Computed values

- K2AgCuTe2 in P-6m2: SevenNet-0 (machine-learned potential) (remark: without LO-TO splitting) highest zone-center phonon frequency 164 cm-1
- orthorhombic Ce$_5$P$_4$S in Immm: PBEsol bulk modulus 82 GPa
- monoclinic Ca$_2$Au$_2$Ga$_3$Al in Cm, +3.6% axial strain in the [100] direction: MACE-MPA-0 (machine-learned potential) energy relative to the unstrained cell 6.748 meV/atom, uniaxial stress, positive in tension 2.873 GPa
- monoclinic NaAuCl$_4$ in P2$_1$/c: HSE06@PBE calculated smallest direct gap 2.773 eV
- monoclinic KAlSeTe in P2$_1$: PBEsol formation energy -0.90 eV/atom
- tetragonal Ga$_2$S$_2$Te in I4$_1$md, +0.5% axial strain in the [100] direction: TASK (remark: doubtful: the cell may not be fully relaxed) mean electron effective mass 0.52 m_e
- tetragonal Ba$_2$Cu$_4$Sn$_3$Bi in P$\bar{4}$m2: PBEsol (remark: doubtful) density of states within about 0.2 eV of the Fermi level 0.537 states/eV per atom
- monoclinic TaNb$_2$Ni$_2$Al$_7$ in Cm, -1% biaxial strain parallel to (100): PBEsol volume 14.7 Å³/atom